Relaxed structures from a DFT study of these cases:
- a 2-atom Ag cluster on bare RuO2(110)
- a single Ag adatom on bare RuO2(110)
- a 3-atom Ag cluster on bare RuO2(110)
- a 4-atom Ag cluster on bare RuO2(110)
- a 5-atom Ag cluster on bare RuO2(110)
- a 6-atom Ag cluster on bare RuO2(110)

They can include metastable forms and reference structures, such as a clean host or a free molecule. Learned potentials proposed many of the starting structures, and made any amorphous part.

A slab (AgO72Ru36, net moment 2.5 μB), relaxed in PBEsol with the first 36 atoms held:
109
Lattice="11.253 0 0 -4.1649 10.4539 0 0 0 27.3" pbc="T T F"
O 0 0 2
O 8.684 1.742 2
O 6.114 3.484 2
O 3.544 5.227 2
O 0.975 6.969 2
O -1.595 8.711 2
O 2.367 0.725 3.229
Ru 4.342 0.871 3.229
Ru 9.968 0.871 3.229
O 6.316 1.017 3.229
O -0.202 2.467 3.229
Ru 1.772 2.613 3.229
Ru 7.399 2.613 3.229
O 3.747 2.759 3.229
O 8.481 4.21 3.229
Ru -0.797 4.356 3.229
Ru 4.829 4.356 3.229
O 1.177 4.502 3.229
O 5.912 5.952 3.229
Ru 2.259 6.098 3.229
Ru 7.886 6.098 3.229
O -1.393 6.244 3.229
O 3.342 7.694 3.229
Ru -0.31 7.84 3.229
Ru 5.316 7.84 3.229
O 7.291 7.986 3.229
O 0.772 9.437 3.229
Ru -2.88 9.582 3.229
Ru 2.747 9.582 3.229
O 4.721 9.728 3.229
O 0 0 4.457
O 8.684 1.742 4.457
O 6.114 3.484 4.457
O 3.544 5.227 4.457
O 0.975 6.969 4.457
O -1.595 8.711 4.457
O 4.343 0.873 5.109
O 1.775 2.617 5.109
O -0.796 4.356 5.108
O 7.89 6.103 5.11
O 5.317 7.841 5.108
O 2.749 9.585 5.109
Ru 5.628 0.001 6.315
Ru 3.058 1.744 6.315
Ru 0.488 3.486 6.315
Ru -2.084 5.232 6.318
Ru 6.607 6.969 6.318
Ru 4.033 8.713 6.315
Ru 0.004 0.002 6.402
O 1.97 0.139 6.371
O 6.716 1.608 6.377
Ru 8.685 1.745 6.396
O -0.599 1.88 6.374
O 4.148 3.349 6.377
Ru 6.115 3.486 6.406
O 8.082 3.624 6.378
O 1.576 5.094 6.379
Ru 3.546 5.229 6.396
O 5.515 5.364 6.378
O -0.992 6.833 6.378
Ru 0.976 6.973 6.402
O 2.944 7.108 6.373
O 7.69 8.577 6.378
Ru -1.594 8.713 6.387
O 0.375 8.85 6.37
O 5.124 10.318 6.379
O 4.344 0.874 7.533
O 1.772 2.61 7.534
O -0.799 4.355 7.529
O 7.878 6.087 7.538
O 5.316 7.838 7.529
O 2.744 9.581 7.534
O -0.002 0.015 8.328
O 8.682 1.747 8.317
O 6.115 3.486 8.33
O 3.55 5.227 8.317
O 0.99 6.972 8.328
O -1.597 8.709 8.307
Ru 4.344 0.874 9.395
Ru 1.773 2.6 9.4
Ru -0.797 4.348 9.392
Ru 7.875 6.082 9.446
Ru 5.309 7.838 9.392
Ru 2.735 9.578 9.4
O 1.161 4.464 9.543
O -1.404 6.216 9.541
O 7.269 7.965 9.541
O 4.693 9.7 9.543
O 2.397 0.733 9.562
Ru 9.957 0.867 9.61
O 6.301 0.988 9.556
O -0.187 2.485 9.55
Ru 7.412 2.602 9.623
O 3.726 2.734 9.555
O 8.503 4.229 9.584
Ru 4.814 4.364 9.623
O 5.921 5.979 9.583
Ru 2.26 6.086 9.61
O 3.353 7.715 9.551
Ru -0.338 7.847 9.598
O 0.768 9.467 9.562
Ru -2.864 9.559 9.599
O 0.957 6.965 10.648
O 7.091 10.436 10.648
O 8.683 1.727 10.74
O 6.12 3.493 10.666
O 3.53 5.221 10.74
O -1.651 8.628 10.877
Ag -2.708 7.068 11.909

A slab (AgO72Ru36, net moment 4.8 μB), relaxed in PBEsol with the first 36 atoms held:
109
Lattice="11.253 0 0 -4.1649 10.4539 0 0 0 27.3" pbc="T T F"
O 0 0 2
O 8.684 1.742 2
O 6.114 3.484 2
O 3.544 5.227 2
O 0.975 6.969 2
O -1.595 8.711 2
O 2.367 0.725 3.229
Ru 4.342 0.871 3.229
Ru 9.968 0.871 3.229
O 6.316 1.017 3.229
O -0.202 2.467 3.229
Ru 1.772 2.613 3.229
Ru 7.399 2.613 3.229
O 3.747 2.759 3.229
O 8.481 4.21 3.229
Ru -0.797 4.356 3.229
Ru 4.829 4.356 3.229
O 1.177 4.502 3.229
O 5.912 5.952 3.229
Ru 2.259 6.098 3.229
Ru 7.886 6.098 3.229
O -1.393 6.244 3.229
O 3.342 7.694 3.229
Ru -0.31 7.84 3.229
Ru 5.316 7.84 3.229
O 7.291 7.986 3.229
O 0.772 9.437 3.229
Ru -2.88 9.582 3.229
Ru 2.747 9.582 3.229
O 4.721 9.728 3.229
O 0 0 4.457
O 8.684 1.742 4.457
O 6.114 3.484 4.457
O 3.544 5.227 4.457
O 0.975 6.969 4.457
O -1.595 8.711 4.457
O 4.344 0.874 5.109
O 1.775 2.618 5.108
O -0.796 4.356 5.108
O 7.889 6.103 5.109
O 5.316 7.841 5.108
O 2.75 9.586 5.108
Ru 5.629 0.002 6.314
Ru 3.058 1.745 6.314
Ru 0.488 3.487 6.315
Ru -2.084 5.231 6.316
Ru 6.606 6.97 6.316
Ru 4.033 8.713 6.315
Ru 0.005 0.001 6.405
O 1.971 0.139 6.367
O 6.718 1.608 6.375
Ru 8.686 1.744 6.399
O -0.598 1.879 6.373
O 4.147 3.351 6.375
Ru 6.115 3.486 6.407
O 8.082 3.623 6.377
O 1.575 5.095 6.378
Ru 3.546 5.23 6.399
O 5.514 5.364 6.376
O -0.992 6.833 6.373
Ru 0.974 6.974 6.405
O 2.942 7.109 6.373
O 7.69 8.576 6.373
Ru -1.594 8.713 6.386
O 0.375 8.851 6.367
O 5.125 10.318 6.378
O 4.344 0.875 7.53
O 1.772 2.61 7.532
O -0.799 4.355 7.527
O 7.879 6.087 7.534
O 5.316 7.839 7.527
O 2.744 9.581 7.532
O -0.001 0.012 8.329
O 8.684 1.745 8.321
O 6.114 3.484 8.328
O 3.546 5.228 8.321
O 0.987 6.972 8.329
O -1.598 8.707 8.302
Ru 4.343 0.872 9.394
Ru 1.771 2.597 9.399
Ru -0.799 4.344 9.392
Ru 7.873 6.078 9.442
Ru 5.306 7.834 9.392
Ru 2.732 9.575 9.399
O -0.189 2.481 9.549
O 1.159 4.461 9.544
O -1.407 6.214 9.539
O 3.35 7.712 9.549
O 7.268 7.962 9.538
O 4.69 9.697 9.544
O 2.397 0.73 9.56
Ru 9.96 0.86 9.612
O 6.299 0.987 9.555
Ru 7.409 2.6 9.622
O 3.725 2.732 9.555
O 8.501 4.226 9.579
Ru 4.813 4.36 9.622
O 5.92 5.976 9.579
Ru 2.253 6.086 9.612
Ru -0.347 7.848 9.598
O 0.766 9.466 9.559
Ru -2.859 9.552 9.598
O 0.951 6.968 10.645
O 7.096 10.431 10.645
O 8.685 1.725 10.73
O 6.12 3.494 10.668
O 3.527 5.221 10.73
O -1.654 8.624 10.888
Ag -2.715 7.059 11.906

A slab (AgO72Ru36, net moment 9.8 μB), relaxed in r2SCAN+rVV10 with the first 36 atoms held:
109
Lattice="11.253 0 0 -4.1649 10.4539 0 0 0 27.3" pbc="T T F"
O 0 0 2
O 8.684 1.742 2
O 6.114 3.484 2
O 3.544 5.227 2
O 0.975 6.969 2
O -1.595 8.711 2
O 2.367 0.725 3.229
Ru 4.342 0.871 3.229
Ru 9.968 0.871 3.229
O 6.316 1.017 3.229
O -0.202 2.467 3.229
Ru 1.772 2.613 3.229
Ru 7.399 2.613 3.229
O 3.747 2.759 3.229
O 8.481 4.21 3.229
Ru -0.797 4.356 3.229
Ru 4.829 4.356 3.229
O 1.177 4.502 3.229
O 5.912 5.952 3.229
Ru 2.259 6.098 3.229
Ru 7.886 6.098 3.229
O -1.393 6.244 3.229
O 3.342 7.694 3.229
Ru -0.31 7.84 3.229
Ru 5.316 7.84 3.229
O 7.291 7.986 3.229
O 0.772 9.437 3.229
Ru -2.88 9.582 3.229
Ru 2.747 9.582 3.229
O 4.721 9.728 3.229
O 0 0 4.457
O 8.684 1.742 4.457
O 6.114 3.484 4.457
O 3.544 5.227 4.457
O 0.975 6.969 4.457
O -1.595 8.711 4.457
O 4.341 0.87 5.101
O 1.773 2.614 5.102
O -0.795 4.357 5.1
O 7.889 6.103 5.1
O 5.317 7.843 5.1
O 2.747 9.583 5.102
Ru 5.626 -0.001 6.327
Ru 3.057 1.741 6.326
Ru 0.488 3.485 6.328
Ru -2.081 5.23 6.327
Ru 6.604 6.971 6.327
Ru 4.032 8.712 6.328
Ru -0.002 0.002 6.417
O 1.973 0.147 6.38
O 6.708 1.598 6.379
Ru 8.682 1.745 6.417
O -0.598 1.89 6.378
O 4.141 3.338 6.379
Ru 6.115 3.486 6.418
O 8.088 3.633 6.377
O 1.573 5.081 6.383
Ru 3.548 5.226 6.417
O 5.521 5.373 6.376
O -0.997 6.825 6.386
Ru 0.978 6.968 6.418
O 2.952 7.113 6.379
O 7.684 8.569 6.386
Ru -1.594 8.713 6.418
O 0.381 8.856 6.38
O 5.112 10.311 6.383
O 4.341 0.87 7.567
O 1.772 2.61 7.567
O -0.799 4.355 7.564
O 7.883 6.094 7.559
O 5.316 7.838 7.564
O 2.744 9.581 7.567
O 11.245 0.009 8.347
O 8.677 1.754 8.345
O 6.12 3.494 8.348
O 3.557 5.225 8.345
O 0.986 6.965 8.347
O -1.589 8.72 8.341
Ru 4.344 0.873 9.419
Ru 1.776 2.609 9.421
Ru -0.79 4.352 9.418
Ru 7.881 6.091 9.44
Ru 5.31 7.845 9.418
Ru 2.741 9.585 9.421
O 2.384 0.736 9.62
O 6.301 1 9.62
O -0.187 2.485 9.617
O 3.737 2.739 9.62
O 8.498 4.232 9.639
O 1.172 4.476 9.604
O 5.926 5.976 9.639
O -1.39 6.225 9.605
O 3.353 7.714 9.617
Ru -0.299 7.839 9.625
O 7.272 7.981 9.605
O 0.776 9.456 9.62
Ru -2.885 9.592 9.625
O 4.7 9.714 9.604
Ru 9.957 0.879 9.661
Ru 7.398 2.618 9.674
Ru 4.834 4.356 9.674
Ru 2.271 6.09 9.661
O 8.669 1.747 10.792
O 6.12 3.493 10.801
O 3.554 5.215 10.792
O 0.975 6.952 10.756
O -1.646 8.637 10.837
O 7.072 10.448 10.756
Ag -2.684 7.105 11.944

A slab (AgO72Ru36, net moment 6.3 μB), relaxed in RPBE with the first 36 atoms held:
109
Lattice="11.253 0 0 -4.1649 10.4539 0 0 0 27.3" pbc="T T F"
O 0 0 2
O 8.684 1.742 2
O 6.114 3.484 2
O 3.544 5.227 2
O 0.975 6.969 2
O -1.595 8.711 2
O 2.367 0.725 3.229
Ru 4.342 0.871 3.229
Ru 9.968 0.871 3.229
O 6.316 1.017 3.229
O -0.202 2.467 3.229
Ru 1.772 2.613 3.229
Ru 7.399 2.613 3.229
O 3.747 2.759 3.229
O 8.481 4.21 3.229
Ru -0.797 4.356 3.229
Ru 4.829 4.356 3.229
O 1.177 4.502 3.229
O 5.912 5.952 3.229
Ru 2.259 6.098 3.229
Ru 7.886 6.098 3.229
O -1.393 6.244 3.229
O 3.342 7.694 3.229
Ru -0.31 7.84 3.229
Ru 5.316 7.84 3.229
O 7.291 7.986 3.229
O 0.772 9.437 3.229
Ru -2.88 9.582 3.229
Ru 2.747 9.582 3.229
O 4.721 9.728 3.229
O 0 0 4.457
O 8.684 1.742 4.457
O 6.114 3.484 4.457
O 3.544 5.227 4.457
O 0.975 6.969 4.457
O -1.595 8.711 4.457
O 4.345 0.875 5.145
O 1.773 2.619 5.146
O -0.796 4.354 5.146
O 7.887 6.1 5.146
O 5.314 7.84 5.146
O 2.752 9.585 5.146
Ru 5.63 0.001 6.388
O 1.973 0.144 6.43
O 6.715 1.603 6.446
Ru 3.057 1.746 6.387
O -0.598 1.881 6.449
O 4.144 3.347 6.446
Ru 0.487 3.486 6.394
O 8.085 3.625 6.447
Ru -2.084 5.229 6.392
O 5.515 5.368 6.446
O -0.995 6.828 6.437
Ru 6.604 6.968 6.392
O 2.943 7.11 6.449
O 7.686 8.572 6.437
Ru -1.594 8.712 6.45
Ru 4.033 8.712 6.394
O 0.379 8.855 6.43
Ru 0.006 -0.001 6.484
Ru 8.685 1.744 6.482
Ru 6.115 3.486 6.481
O 1.574 5.092 6.454
Ru 3.546 5.228 6.482
Ru 0.972 6.974 6.484
O 5.123 10.316 6.454
O 4.344 0.874 7.652
O 1.773 2.608 7.656
O -0.8 4.356 7.652
O 7.879 6.088 7.658
O 5.318 7.838 7.652
O 2.742 9.581 7.656
O 6.115 3.487 8.447
O -1.597 8.708 8.403
O 0.011 0.005 8.452
O 8.686 1.745 8.45
O 3.546 5.23 8.45
O 0.975 6.981 8.452
Ru 4.345 0.875 9.541
Ru -0.799 4.347 9.549
Ru 5.309 7.835 9.549
Ru 1.776 2.598 9.554
Ru 7.876 6.083 9.588
Ru 2.731 9.581 9.554
O 2.403 0.726 9.744
O 6.3 0.995 9.736
O -0.183 2.478 9.719
O 3.732 2.736 9.736
O 1.16 4.469 9.709
O -1.412 6.223 9.718
O 3.345 7.716 9.718
O 7.278 7.961 9.718
O 0.76 9.47 9.744
O 4.697 9.7 9.709
Ru 9.98 0.85 9.768
Ru 7.397 2.612 9.814
O 8.498 4.226 9.763
Ru 4.829 4.354 9.814
O 5.92 5.974 9.763
Ru 2.236 6.101 9.768
Ru -0.381 7.87 9.786
Ru -2.826 9.528 9.786
O 8.684 1.729 10.907
O 3.532 5.222 10.907
O 0.929 6.984 10.857
O -4.133 10.416 10.857
O 6.117 3.489 10.954
O -1.64 8.645 11.163
Ag -2.716 7.059 12.293

A slab (Ag2O72Ru36, net moment 3.4 μB), relaxed in PBEsol with the first 36 atoms held:
110
Lattice="11.253 0 0 -4.1649 10.4539 0 0 0 27.3" pbc="T T F"
O 0 0 2
O 8.684 1.742 2
O 6.114 3.484 2
O 3.544 5.227 2
O 0.975 6.969 2
O -1.595 8.711 2
O 2.367 0.725 3.229
Ru 4.342 0.871 3.229
Ru 9.968 0.871 3.229
O 6.316 1.017 3.229
O -0.202 2.467 3.229
Ru 1.772 2.613 3.229
Ru 7.399 2.613 3.229
O 3.747 2.759 3.229
O 8.481 4.21 3.229
Ru -0.797 4.356 3.229
Ru 4.829 4.356 3.229
O 1.177 4.502 3.229
O 5.912 5.952 3.229
Ru 2.259 6.098 3.229
Ru 7.886 6.098 3.229
O -1.393 6.244 3.229
O 3.342 7.694 3.229
Ru -0.31 7.84 3.229
Ru 5.316 7.84 3.229
O 7.291 7.986 3.229
O 0.772 9.437 3.229
Ru -2.88 9.582 3.229
Ru 2.747 9.582 3.229
O 4.721 9.728 3.229
O 0 0 4.457
O 8.684 1.742 4.457
O 6.114 3.484 4.457
O 3.544 5.227 4.457
O 0.975 6.969 4.457
O -1.595 8.711 4.457
O 4.344 0.869 5.108
O 1.772 2.613 5.107
O -0.8 4.357 5.108
O 7.884 6.099 5.112
O 5.316 7.84 5.113
O 2.748 9.581 5.112
Ru 5.627 -0.001 6.314
Ru 3.059 1.74 6.312
Ru 0.485 3.485 6.312
Ru -2.083 5.227 6.314
Ru 6.592 6.975 6.327
Ru 4.041 8.705 6.327
Ru 0 0 6.39
O 1.971 0.136 6.368
O 6.716 1.606 6.376
Ru 8.684 1.741 6.403
O -0.603 1.881 6.369
O 4.147 3.345 6.367
Ru 6.113 3.485 6.402
O 8.081 3.62 6.377
O 1.574 5.09 6.367
Ru 3.544 5.226 6.389
O 5.512 5.365 6.373
O -0.993 6.833 6.376
Ru 0.976 6.968 6.402
O 2.944 7.106 6.374
O 7.688 8.574 6.374
Ru -1.596 8.711 6.403
O 0.373 8.846 6.377
O 5.12 10.315 6.374
O 4.34 0.872 7.533
O 1.772 2.613 7.524
O -0.796 4.354 7.533
O 7.885 6.098 7.523
O 2.748 9.582 7.523
O 5.316 7.84 7.568
O 0.001 0.001 8.303
O 8.677 1.751 8.329
O 6.12 3.474 8.327
O 3.543 5.225 8.301
O 0.963 6.971 8.327
O -1.584 8.709 8.329
Ru 4.333 0.876 9.401
Ru 1.772 2.613 9.382
Ru -0.79 4.349 9.401
Ru 7.884 6.099 9.386
Ru 2.749 9.581 9.386
O 6.293 0.987 9.546
O 3.722 2.745 9.549
O 8.503 4.239 9.546
O 1.174 4.473 9.549
O 5.932 5.962 9.545
O -1.412 6.211 9.546
O 3.344 7.717 9.545
Ru 5.316 7.84 9.522
O 7.288 7.963 9.547
O 0.792 9.468 9.546
O 4.7 9.717 9.547
O 2.37 0.752 9.552
Ru 9.997 0.849 9.604
O -0.178 2.48 9.552
Ru 7.398 2.613 9.605
Ru 4.799 4.377 9.603
Ru 2.291 6.078 9.603
Ru -0.31 7.839 9.605
Ru -2.911 9.601 9.604
O 8.699 1.742 10.659
O 6.096 3.484 10.659
O 0.981 6.952 10.659
O -1.601 8.725 10.659
O 3.565 5.258 10.873
O 7.066 10.421 10.874
Ag 4.596 6.779 12.009
Ag 6.034 8.901 12.01

A slab (Ag2O72Ru36, net moment 4.7 μB), relaxed in PBEsol with the first 36 atoms held:
110
Lattice="11.253 0 0 -4.1649 10.4539 0 0 0 27.3" pbc="T T F"
O 0 0 2
O 8.684 1.742 2
O 6.114 3.484 2
O 3.544 5.227 2
O 0.975 6.969 2
O -1.595 8.711 2
O 2.367 0.725 3.229
Ru 4.342 0.871 3.229
Ru 9.968 0.871 3.229
O 6.316 1.017 3.229
O -0.202 2.467 3.229
Ru 1.772 2.613 3.229
Ru 7.399 2.613 3.229
O 3.747 2.759 3.229
O 8.481 4.21 3.229
Ru -0.797 4.356 3.229
Ru 4.829 4.356 3.229
O 1.177 4.502 3.229
O 5.912 5.952 3.229
Ru 2.259 6.098 3.229
Ru 7.886 6.098 3.229
O -1.393 6.244 3.229
O 3.342 7.694 3.229
Ru -0.31 7.84 3.229
Ru 5.316 7.84 3.229
O 7.291 7.986 3.229
O 0.772 9.437 3.229
Ru -2.88 9.582 3.229
Ru 2.747 9.582 3.229
O 4.721 9.728 3.229
O 0 0 4.457
O 8.684 1.742 4.457
O 6.114 3.484 4.457
O 3.544 5.227 4.457
O 0.975 6.969 4.457
O -1.595 8.711 4.457
O 4.342 0.872 5.109
O 1.772 2.614 5.109
O -0.795 4.356 5.109
O 7.886 6.098 5.108
O 5.316 7.842 5.109
O 2.747 9.582 5.109
Ru 5.627 0 6.314
Ru 3.057 1.742 6.314
Ru 0.488 3.485 6.315
Ru -2.081 5.227 6.313
Ru 6.601 6.97 6.313
Ru 4.032 8.712 6.315
Ru 0 0.001 6.399
O 1.968 0.136 6.373
O 6.716 1.605 6.372
Ru 8.683 1.744 6.405
O -0.603 1.88 6.376
O 4.145 3.348 6.372
Ru 6.114 3.485 6.392
O 8.083 3.622 6.371
O 1.579 5.09 6.377
Ru 3.546 5.226 6.405
O 5.513 5.365 6.37
O -0.993 6.833 6.373
Ru 0.976 6.969 6.399
O 2.945 7.105 6.376
O 7.691 8.576 6.373
Ru -1.595 8.712 6.402
O 0.373 8.848 6.373
O 5.119 10.319 6.377
O 4.341 0.87 7.529
O 1.774 2.615 7.531
O -0.798 4.355 7.53
O 7.888 6.1 7.527
O 5.316 7.839 7.531
O 2.747 9.585 7.531
O -0.002 0.002 8.32
O 8.691 1.739 8.332
O 6.114 3.485 8.309
O 3.54 5.232 8.332
O 0.977 6.968 8.32
O -1.595 8.712 8.324
Ru 4.341 0.869 9.395
Ru 1.775 2.614 9.397
Ru -0.8 4.355 9.396
Ru 7.887 6.1 9.391
Ru 5.317 7.838 9.396
Ru 2.746 9.585 9.397
O 6.297 1.001 9.537
O 3.739 2.735 9.538
O 8.489 4.235 9.535
O 5.932 5.969 9.537
O -1.407 6.217 9.548
O 7.271 7.963 9.548
O 2.382 0.752 9.55
Ru 9.973 0.867 9.619
O -0.182 2.494 9.553
Ru 7.381 2.626 9.599
Ru 4.847 4.344 9.601
O 1.157 4.475 9.552
Ru 2.254 6.101 9.619
O 3.359 7.723 9.552
Ru -0.303 7.836 9.618
O 0.792 9.46 9.551
Ru -2.886 9.587 9.618
O 4.704 9.7 9.553
O 11.252 0 10.72
O 8.676 1.75 10.654
O 3.553 5.222 10.654
O 0.976 6.968 10.72
O -1.595 8.711 10.677
O 6.116 3.485 10.826
Ag 5.926 3.095 12.881
Ag 5.744 2.595 15.364

A slab (Ag2O72Ru36, net moment 9.9 μB), relaxed in r2SCAN+rVV10 with the first 36 atoms held:
110
Lattice="11.253 0 0 -4.1649 10.4539 0 0 0 27.3" pbc="T T F"
O 0 0 2
O 8.684 1.742 2
O 6.114 3.484 2
O 3.544 5.227 2
O 0.975 6.969 2
O -1.595 8.711 2
O 2.367 0.725 3.229
Ru 4.342 0.871 3.229
Ru 9.968 0.871 3.229
O 6.316 1.017 3.229
O -0.202 2.467 3.229
Ru 1.772 2.613 3.229
Ru 7.399 2.613 3.229
O 3.747 2.759 3.229
O 8.481 4.21 3.229
Ru -0.797 4.356 3.229
Ru 4.829 4.356 3.229
O 1.177 4.502 3.229
O 5.912 5.952 3.229
Ru 2.259 6.098 3.229
Ru 7.886 6.098 3.229
O -1.393 6.244 3.229
O 3.342 7.694 3.229
Ru -0.31 7.84 3.229
Ru 5.316 7.84 3.229
O 7.291 7.986 3.229
O 0.772 9.437 3.229
Ru -2.88 9.582 3.229
Ru 2.747 9.582 3.229
O 4.721 9.728 3.229
O 0 0 4.457
O 8.684 1.742 4.457
O 6.114 3.484 4.457
O 3.544 5.227 4.457
O 0.975 6.969 4.457
O -1.595 8.711 4.457
O 4.341 0.871 5.1
O 1.772 2.613 5.1
O -0.797 4.355 5.1
O 7.884 6.099 5.102
O 5.316 7.84 5.104
O 2.749 9.581 5.102
Ru 3.057 1.742 6.325
Ru 0.488 3.484 6.325
Ru -2.083 5.227 6.322
Ru 6.59 6.976 6.339
Ru 4.042 8.704 6.339
Ru 1.463 10.453 6.321
Ru 0.001 0.001 6.42
O 1.975 0.146 6.381
O 6.71 1.596 6.378
Ru 8.683 1.742 6.415
O -0.595 1.888 6.381
O 4.14 3.338 6.38
Ru 6.114 3.484 6.414
O 8.088 3.63 6.378
O 1.57 5.081 6.381
Ru 3.544 5.225 6.42
O 5.517 5.373 6.384
O -1 6.823 6.378
Ru 0.975 6.969 6.415
O 2.951 7.113 6.385
O 7.682 8.567 6.384
Ru -1.595 8.711 6.414
O 0.379 8.857 6.378
O 5.116 10.307 6.384
O 4.342 0.871 7.563
O 1.772 2.613 7.564
O -0.797 4.355 7.563
O 7.885 6.098 7.556
O 5.316 7.84 7.594
O 2.747 9.582 7.556
O 0.004 0.004 8.347
O 8.681 1.746 8.344
O 6.116 3.48 8.344
O 3.541 5.221 8.347
O 0.97 6.97 8.344
O -1.591 8.711 8.344
Ru 4.341 0.872 9.414
Ru 1.772 2.613 9.416
Ru -0.796 4.355 9.414
Ru 7.89 6.095 9.407
Ru 2.742 9.585 9.407
Ru 5.316 7.84 9.537
O 2.379 0.745 9.61
Ru 9.956 0.881 9.635
O 6.302 0.999 9.615
O -0.189 2.485 9.609
O 3.733 2.741 9.61
O 8.496 4.227 9.615
Ru 4.842 4.345 9.636
O 1.165 4.482 9.609
O 5.937 5.955 9.596
Ru 2.245 6.106 9.635
O -1.403 6.224 9.615
O 3.335 7.719 9.595
O 7.298 7.961 9.597
O 0.783 9.457 9.615
Ru -2.866 9.574 9.636
O 4.695 9.726 9.596
Ru 7.399 2.614 9.673
Ru -0.31 7.84 9.673
O 8.683 1.743 10.779
O 6.114 3.484 10.78
O 3.551 5.235 10.805
O 0.974 6.969 10.779
O -1.594 8.712 10.78
O 7.084 10.445 10.806
Ag 4.592 6.773 12.024
Ag 6.042 8.908 12.025

A slab (Ag2O72Ru36, net moment 4.4 μB), relaxed in RPBE with the first 36 atoms held:
110
Lattice="11.253 0 0 -4.1649 10.4539 0 0 0 27.3" pbc="T T F"
O 0 0 2
O 8.684 1.742 2
O 6.114 3.484 2
O 3.544 5.227 2
O 0.975 6.969 2
O -1.595 8.711 2
O 2.367 0.725 3.229
Ru 4.342 0.871 3.229
Ru 9.968 0.871 3.229
O 6.316 1.017 3.229
O -0.202 2.467 3.229
Ru 1.772 2.613 3.229
Ru 7.399 2.613 3.229
O 3.747 2.759 3.229
O 8.481 4.21 3.229
Ru -0.797 4.356 3.229
Ru 4.829 4.356 3.229
O 1.177 4.502 3.229
O 5.912 5.952 3.229
Ru 2.259 6.098 3.229
Ru 7.886 6.098 3.229
O -1.393 6.244 3.229
O 3.342 7.694 3.229
Ru -0.31 7.84 3.229
Ru 5.316 7.84 3.229
O 7.291 7.986 3.229
O 0.772 9.437 3.229
Ru -2.88 9.582 3.229
Ru 2.747 9.582 3.229
O 4.721 9.728 3.229
O 0 0 4.457
O 8.684 1.742 4.457
O 6.114 3.484 4.457
O 3.544 5.227 4.457
O 0.975 6.969 4.457
O -1.595 8.711 4.457
O 4.347 0.867 5.146
O 1.772 2.613 5.142
O -0.802 4.359 5.146
O 7.883 6.1 5.153
O 5.316 7.84 5.153
O 2.75 9.58 5.152
O 1.975 0.14 6.434
Ru 3.06 1.74 6.384
O -0.601 1.886 6.434
O 4.145 3.341 6.434
Ru 0.484 3.487 6.384
O 1.57 5.087 6.434
Ru 9.168 5.228 6.394
O 5.517 5.369 6.442
Ru 6.591 6.976 6.41
O 2.946 7.112 6.442
O 7.687 8.569 6.442
Ru 4.042 8.704 6.41
O 5.116 10.312 6.442
Ru 1.464 10.452 6.394
Ru 0 0 6.453
O 6.715 1.604 6.451
Ru 8.685 1.741 6.482
Ru 6.112 3.486 6.481
O 8.082 3.623 6.452
Ru 3.544 5.227 6.453
O -0.995 6.831 6.451
Ru 0.976 6.968 6.482
Ru -1.597 8.712 6.482
O 0.375 8.849 6.452
O 1.772 2.613 7.641
O 4.34 0.872 7.655
O -0.795 4.354 7.655
O 7.881 6.101 7.653
O 5.316 7.84 7.698
O 2.751 9.579 7.653
O 3.545 5.228 8.404
O 7.088 10.452 8.404
O 8.682 1.747 8.453
O 6.116 3.479 8.452
O 0.969 6.969 8.453
O -1.59 8.711 8.453
Ru 1.772 2.613 9.523
Ru 7.882 6.101 9.549
Ru 2.751 9.579 9.549
Ru 4.331 0.878 9.554
Ru -0.787 4.348 9.554
O 2.365 0.753 9.726
O 6.295 0.989 9.718
O -0.175 2.475 9.726
O 3.719 2.751 9.725
O 8.503 4.237 9.717
O 1.18 4.473 9.725
O 5.925 5.963 9.738
O -1.41 6.213 9.718
O 3.348 7.711 9.738
Ru 5.316 7.84 9.692
O 7.285 7.969 9.738
O 0.79 9.467 9.718
O 4.708 9.716 9.738
Ru 10.022 0.83 9.786
Ru 7.399 2.613 9.769
Ru 4.775 4.396 9.786
Ru 2.317 6.063 9.786
Ru -0.31 7.84 9.769
Ru -2.938 9.617 9.786
O 8.71 1.736 10.86
O 6.087 3.49 10.86
O 0.99 6.946 10.86
O -1.61 8.734 10.86
O 3.547 5.231 11.134
O 7.086 10.449 11.134
Ag 4.579 6.752 12.423
Ag 6.057 8.929 12.425
